DFT results

compound, system, method, remark, result
a-HfO2 slab with 6.7 surface OH per nm², "tetrakis(tert-butoxo)hafnium adsorbed on a full inhibitor layer of (dimethylamino)trimethylsilane (bound by SiMe3(NMe2) + H* → SiC3H9* + C2H7N; 2.5 per nm²), less one molecule per cell,, 1.19 nm² cell, gas at 10 Pa", transition-state theory on HSE06-D3(BJ)//r2SCAN+rVV10, not checked against measurements; crowded by its periodic images; one patch of a glass that a learned potential made; with estimated vibrations, "log10(θ) at adsorption-desorption equilibrium for the intact molecule, 250 °C, reactions ignored -3.9"
MoCp(CO) adsorbed on Mo(110), -, RPBE//rev-vdW-DF2, "the same calculation in rev-vdW-DF2 missed its lab check; close to its periodic image, so may depend on the cell's size", "formation energy relative to Mo(s), CH4(g), H2O(g) and H2(g) 7.32 eV"